a device simulation on DFT inputs predicts that MgHfO₃ in R3̄ (wavelength: 213, thickness: 1200, diameter: 40, bias: 3, gap: HSE06, bands: semilocal, hole mobility: 2) (remark: with an input set by hand) has a mobility of holes in the photodiode of 2.0 cm²/(V s).

AMSET (on r²SCAN's bands) predicts that Y3Si6N11 in P4bm (wavelength: 193, thickness: 2000, diameter: 50, bias: 3, gap: HSE06, bands: semilocal, electron mobility: 20) (remark: with an input set by hand) has a mobility of holes in the photodiode of 10.0 cm²/(V s).

a device simulation on DFT inputs gives Ag₂InGaO₄ in P3̄m1 (wavelength: 355, thickness: 2000, diameter: 80, bias: 5, gap: HSE06, bands: semilocal, hole mobility: 23) (remark: with an input set by hand) a mobility of holes in the photodiode of 23.0 cm²/(V s).

a device simulation on DFT inputs predicts that BiSbS₃ in Pnma (wavelength: 980, thickness: 1500, diameter: 30, bias: 3, gap: HSE06, bands: hse06, hole mobility: 5.2) (remark: with an input set by hand) has a mobility of holes in the photodiode of 5.2 cm²/(V s).

a device simulation on DFT inputs gives CdGa₄Sb₄Se in R3m (wavelength: 940, thickness: 600, diameter: 5, bias: 1.2, gap: HSE06, bands: hse06, hole mobility: 45) (remark: with an input set by hand) a mobility of holes in the photodiode of 45.0 cm²/(V s).